DFT results

Task: estimate the HSE06 ΔSCF on r²SCAN+rVV10 geometries result for a Cl atom (in Cl2HSi; bonded to Si; one of 2 alike) of reacted SiHCl3 (split into Cl2HSi (on Ge) and Cl (on Ge)) on bare Ge(100), with buckled dimers (p(2×2)) (coverage 0.78 per nm²) (remark: not checked against measurements; other products may be lower).
Answer: Cl 2p3/2 XPS chemical shift referenced to the Cl atom bonded to Si in the free SiHCl$_{3}$ molecule -2.13 eV

Task: estimate the ωB97M-V/SMD//B3LYP-D4 with 12 explicit outer waters plus a DLPNO-CCSD(T) correction found without them result for the aqueous equilibrium [TaF5(OH)]⁻ + HF ⇌ [TaF6]⁻ + H2O (remark: not checked against measurements, and ωB97M-V/SMD's mean absolute error on binding constants is 1.8 log units).
Answer: log K at 25 °C 1.3

Q: What does r²SCAN+rVV10 give for isolated Na adatom on an unsupported 1T-SnS$_{2}$ monolayer (remark: depends on the cell's size; not checked against measurements)?
A: The binding energy of the free neutral atom to the sheet (positive if bound) is 2.50 eV.

Q: What does r²SCAN+rVV10 give for single In atom on unsupported 1H-phase MoSe$_{2}$ monolayer with a pore left by removing one Mo and its full shell of six Se (where it lands)?
A: The electrons lost by In according to Bader charge analysis is 0.04 e, the local magnetic moment on the In atom from Hirshfeld partitioning is 0.04 μB, the total magnetic moment is 1 μB and the nearest-neighbour In–Mo distance is 3.06 Å.

Q: What does a mean-field microkinetic model on rev-vdW-DF2 (worse than guessing on published processes) give for thermal ALD of RuAl on Al-terminated RuAl(100) from [RuCl2(CO)3]2, then Al(CH3CH(CH2)CH3)3 (doses: 10 Pa for 2 s then 100 Pa for 10 s, with 5 s purges) (remark: this model missed its lab check; growth from the precursor alone may be false; the model has no sink for the precursor's carbon, so any that stays limits growth; no growth of RuAl, with solid C favoured; that may be false, as this functional puts deposition too far uphill; the co-reactant alone keeps depositing its own metal)?
A: The net GPC (Al, 200 °C) is 0.00 atoms/nm² and the net GPC (Ru, 200 °C) is 0.00 atoms/nm².

Task: estimate the r²SCAN with half a core hole result for an O atom (neighbours Ga at 1.84 Å (which has 4 O), Ga at 1.89 Å (4 O), Ga at 2.01 Å (6 O)) in Ga$_{2}$O$_{3}$ in the amorphous state (defect-free, quenched sample 3, 1 eV broadening, energy scale calibrated to ZnO's measured peak) (remark: not checked against measurements; a learned potential made the glass).
Answer: O K-edge σ$_{abs}$ at peak 1 of 4 0.94 Mb, X-ray absorption cross-section σ at the 2nd of 4 O K-edge peaks 1.08 Mb, oxygen K-edge X-ray absorption cross section at peak 3 of 4 1.10 Mb and σ$_{peak}$ (O K-edge, peak 4 of 4) 0.46 Mb

Task: estimate the rev-vdW-DF2//r²SCAN+rVV10 result for the reaction Hf(NMe2)4 → Hf(NMe2)3* + NMe2* (Hf(NMe2)4 = tetrakis(dimethylamido)hafnium) at a full inhibitor layer of butylamine (bound by BuNH2 → C4H10N* + ½ H2; 6.1 per nm²), less one molecule per cell, on clean W(110) surface (1.48 nm² cell) (remark: not checked against measurements; from a constrained structure, not a true saddle).
Answer: ΔE$_{TS}$ (vs. separated reactants) 6.28 eV, activation barrier from the adsorbed state 6.80 eV and TS energy on the inhibited surface relative to that on the uninhibited surface, each at its best site 9.28 eV

Q: What does DD-r²SCAN give for As incorporated on the Zn sublattice (As$_{\mathrm{Zn}}$) in ZnO (zinc oxide) (in its lowest form at each charge) (remark: not checked against measurements)?
A: The lowest principal value of the defect elastic dipole, q = +1, Fermi energy at the valence-band maximum (expansion positive) is 5.2 eV, the intermediate principal component of the defect elastic dipole in charge state +1, Fermi energy at the valence-band maximum, positive for a defect that expands the host is 5.2 eV and the largest elastic dipole eigenvalue at charge +1, Fermi energy at the valence-band maximum (positive if the lattice expands) is 10.2 eV.